Within PBEsol, the rhombohedral GaPdO2(11-20) surface (R-3m) (t_film = 13.2 Å) is found to have an E_vac − EF of 4.69 eV.
the tetragonal Au3Ni(1 1 0) surface (P4/mmm) (t_film = 6.1 Å) was studied in HSE06, where its E_vac − EF equals 5.17 eV.
Within r2SCAN, the tetragonal W2Ti2CN(1 0 0) surface (I-4m2) (t_film = 8.4 Å) is found to have an E_vac − EF of 3.93 eV.
the trigonal Al4Fe3Mn2(10-10) surface (P-3m1) (t_film = 7.1 Å) was studied in HSE06 (remark: doubtful), where its E_vac − EF equals 3.92 eV.
the trigonal In2La3Ge(10-10) surface (P-3m1) (t_film = 14.0 Å) was studied in PBEsol, where its E_vac − EF equals 3.13 eV.
Within SG4, the (001) surface of LaNiCu2 (P-1) (6.0 Å film) is found to have an E_vac − EF of 4.00 eV.
Within optPBE-vdW, the (100) surface of Ba2Cu3O5 (Cmmm) (4.0 Å film) is found to have an E_vac − EF of 4.18 eV.
Within LDA, the trigonal In3AgLa2(11-20) surface (P3m1) (t_film = 4.9 Å) is found to have an E_vac − EF of 3.91 eV.
the tetragonal Pt5Co(1 1 0) surface (P4/mmm) (t_film = 7.7 Å) was studied in r2SCAN, where its E_vac − EF equals 5.48 eV.
Within PBEsol, the orthorhombic CuCaO2(1 1 0) surface (Cmmm) (t_film = 13.5 Å) is found to have an E_vac − EF of 5.85 eV.
Within WC, the (001) surface of BaInSb (Pnma) (9.9 Å film) is found to have an E_vac − EF of 3.57 eV.
Within r2SCAN, the (100) surface of SnGe4C (I-4m2) (7.6 Å film, hydrogen-capped) is found to have an E_vac − EF of 4.05 eV.
Within PBEsol, the orthorhombic Al3NiY(0 1 0) surface (Pnma) (t_film = 8.0 Å) is found to have an E_vac − EF of 4.11 eV.
the tetragonal In2AgAsSe2(1 0 0) surface (I-4m2) (t_film = 10.7 Å) was studied in GAM, where its E_vac − EF equals 4.72 eV.
the rhombohedral RhKSe2(11-20) surface (R3m) (t_film = 3.8 Å) was studied in PBEsol, where its E_vac − EF equals 3.69 eV.
Within HSE06, the tetragonal Pd2CaPAs(1 0 0) surface (I4mm) (t_film = 6.3 Å) (remark: doubtful) is found to have an E_vac − EF of 3.99 eV.
Within r2SCAN, the tetragonal NbTi2Sb(1 1 0) surface (P4/mmm) (t_film = 12.2 Å) is found to have an E_vac − EF of 4.23 eV.
The neutral point defect Vac(As) in a sheet of Sb3AsS6 (40 atoms per supercell) was studied in rev-vdW-DF2 (remark: doubtful), where its E_vac − EF equals 5.39 eV.
Within N12, the (100) surface of Nb3Ru4Cu (I4/mmm) (11.0 Å film) is found to have an E_vac − EF of 4.19 eV.
The (100) surface of SrMnNiGe2 (I-4m2) (8.3 Å film) was studied in HSE06, where its E_vac − EF equals 3.87 eV.
Within r2SCAN, the (110) surface of CuZnBi (F-43m) (8.7 Å film) (remark: doubtful) is found to have an E_vac − EF of 3.78 eV.
Within vdW-DF3-opt1, a (010)-oriented film of Cu5Rh (thickness ≈ 7 Å) is found to have an E_vac − EF of 5.02 eV.
Within PBEsol, the orthorhombic Zn8Pt2Mn(0 1 0) surface (Immm) (t_film = 10.5 Å) (remark: not the ground state) is found to have an E_vac − EF of 4.46 eV.
Within LDA, the monoclinic Al3Ga2Zr(0 0 1) surface (C2/c) (t_film = 15.6 Å) is found to have an E_vac − EF of 4.06 eV.